DFT results

crystal, symmetry, system, functional, remark, result
hafnium diboride, "P6/mmm, hexagonal", "cobalt diffusion by exchange with a vacancy, replacing hafnium, with a hafnium-site vacancy as its partner", r²SCAN, -, Bader charge of Co (at the transition state) 0.32 e; magnetic moment of Co (at the transition state) 1.77 μB; relaxation volume (at the transition state) -0.2 Å³; shortest Co-B distance (at the transition state) 2.22 Å; shortest Co-Hf distance (at the transition state) 2.56 Å
Si-terminated bare CoSi2(111) surface (outermost trilayer Si-Co-Si), -, "surface Co atom (bonded to 7 Si, and to W of the adsorbate; 0.4 Å below the adsorbate-free surface's top heavy atom) beside intact adsorbed WCl5, θ = 0.91 nm⁻²", r2SCAN on r2SCAN+rVV10 geometries, "may be in another magnetic state; at best metastable, as a reacted form is lower", "Bader charge of Co (ground state) -1.13 e; Bader charge of Co (with the core hole, counting its charge) -0.84 e"
bare Co(0001), -, "surface Co atom (bonded to 9 Co, and to N of the adsorbate; 0.1 Å above the adsorbate-free surface's top heavy atom; one of 3 alike) beside the adsorbed product of the step Ti(NMe2)4 → Ti(NMe2)3* + NMe2*, coverage 1.19 per nm²", r2SCAN on r2SCAN+rVV10 geometries, the product may have lower forms, "Bader charge of Co (ground state) 0.17 e; Bader charge of Co (with the core hole, counting its charge) 0.04 e; local spin moment of Co (ground state) 1.83 μB; local spin moment of Co (with the core hole) 0.52 μB; range of the initial-state Co 2p3/2 shifts over the like atoms (highest less lowest) 0.07 eV"
ruthenium metal, "P63/mmc, hexagonal", "decohesion at a (0001) layer of cobalt atoms substituting for ruthenium, Γ_Co = 5.26 nm⁻² (1 per 3 primitive 2D cells), cell charge q = 0, cut between atomic planes spaced by 2.13 Å, post-cleavage state with Co on the geometry-optimized surface", r²SCAN, -, Bader charge of Co 0.18 e; shortest Co-Ru distance 2.567 Å; height of Co above the outermost host atom 0.00 Å; magnetic moment of Co 1.98 μB
interstitial Co atom in phosphosilicate glass with P/Si ratio 1/8, -, "charge: +1, configurational average over supercells", r²SCAN, the glass is a bond-switching model, Bader charge of Co (at the start of migration) 0.82 e; net spin moment (at the start of migration) 2 μB; distance from Co to its nearest atom (at the start of migration) 1.96 Å; strain energy of the glass (at the start of migration) 0.54 eV
α-cristobalite SiO2(101) slab with single (Q3) silanols at a coverage of 4.9 nm⁻², -, "Co atom (in C8H17CoN2; bonded to 2 N, and to 2 O of the surface) of the adsorbed product of the step O-H* + Co(iPr-amd)2 → O-Co(iPr-amd)* + HiPr-amd (iPr-amd = N,N'-diisopropylacetamidinato), θ = 0.61 nm⁻²", r2SCAN on r2SCAN+rVV10 geometries, "the product may have lower forms; less sure, as electrons probably drifted into a level that the hole pulls down", "Bader charge of Co (with the core hole, counting its charge) 1.09 e; local spin moment of Co (with the core hole) 1.50 μB; adsorbate's gain of Bader electrons with the core hole (which overstates the charge transfer) 0.28"
additional cobalt atom in the amorphous Al3O3N matrix, -, "charge: 0, configurational average over supercells", r²SCAN, a learned potential made the glass; charge or spin leaves the guest in some cells; an electronic state is unsure, Bader charge of Co (at the transition state of migration) 0.29 e; net spin moment (at the transition state of migration) 2 μB; distance from Co to its nearest atom (at the transition state of migration) 1.96 Å; strain energy of the glass (at the transition state of migration) 1.88 eV
TiSi, Pnma, "Co migration by the vacancy mechanism, on Ti's site, paired with a vacancy of Ti, axes b < c < a", r²SCAN, -, Bader charge of Co (at the transition state) -0.04 e; magnetic moment of Co (at the transition state) 1.09 μB; relaxation volume (at the transition state) -1.3 Å³; shortest Co-Si distance (at the transition state) 2.44 Å